First-principles data

We ran PBEsol on PbSnS2 (R-3m) (+0.5% biaxial strain in the (11-20) plane) and found that its strain energy Es is 0.385 meV atom⁻¹ and its mean biaxial stress (tension positive) is 0.550 GPa.

We ran PET-OMAD-S (machine-learned potential) on YIn3Al2N6 (Cm) and found that its VRH shear modulus G is 55.53 GPa and its VRH-averaged elastic modulus E is 147.9 GPa.

When NbVSiGe (Pmm2) (at 10 GPa) is calculated with PBEsol, the calculated density is 7.226 g/cc, the average nearest-neighbor distance is 2.540 Å and the average distance from the Nb site to its 12 nearest neighbors is 2.744 Å.

When SnGe7 (Amm2) (+1% uniaxial strain along [100]) is calculated with PBEsol, the lattice constant a is 4.140 Å, the unit-cell parameter b is 8.188 Å, the unit-cell parameter c is 11.56 Å, the calculated density is 5.313 g/cc, the average nearest-neighbor distance is 2.487 Å and the smallest first-neighbour distance of tin is 2.580 Å.

When Ti5Nb (Pmm2) (-3% biaxial strain in the (001) plane) is calculated with PBE, the calculated E_gap is 0.00 eV.

We ran PET-OMat-S (machine-learned potential) on PtNi3GeSi3 (Pm) and found that its heat of formation is -0.45 eV atom⁻¹.

We ran LDA on alpha-Al2O3 and found that its calculated E_gap is 6.31 eV. When it is measured, the band gap is 8.86 eV (sapphire, perpendicular orientation).

We ran r²SCAN on GaAlN2 (P3m1) and found that its calculated density is 4.742 g/cc, its average nearest-neighbor distance is 1.906 Å, its lattice constant a is 3.145 Å, its unit-cell parameter c is 5.097 Å and its smallest separation between any gallium atom and another atom is 1.934 Å.

When a two-dimensional crystal of SnSe2 is calculated with PBEsol, the valence band maximum below the vacuum level is 5.98 eV.

When LaMnGa2 (P4/mmm) (+1.2% biaxial strain in the (001) plane) is calculated with PBEsol, the DOS within ~0.2 eV of EF is 0.817 states/eV per atom, the spin polarisation near the Fermi level is -31.49 %, the largest local spin magnetic moment μ_spin is 3.126 μB, the strain energy Es is 1.738 meV atom⁻¹ and the mean biaxial stress (tension positive) is 1.381 GPa.

We ran PBEsol on Pd2GeSi (Pmc21) and found that its lattice constant a is 3.519 Å, its unit-cell parameter b is 6.146 Å, its unit-cell parameter c is 5.620 Å, its calculated density is 8.568 g/cc, its average nearest-neighbor distance is 2.452 Å and its smallest first-neighbour distance of palladium is 2.419 Å.

We ran HSE06@PBE on Ge2Ga2O5 (P-3m1) (at 1.5 GPa) and found that its calculated Eg^dir is 1.841 eV.